Simulation summary

| formula | system | theory | remark | ΔE_seg relative to the lowest-energy bulk site in CoSi2 (negative values favor segregation) [eV] |
|---|---|---|---|---|
| C interstitial at the 61.9° Σ17 (1 -5 5)/(-7 -1 1) asymmetric GB of CaF2-type CoSi2 | site at rank 3 of 107 in descending stability according to a machine-learned interatomic potential, solute atoms per area 0.99 nm⁻² | r²SCAN | not checked against measurements; may depend on the cell's size | -0.92 |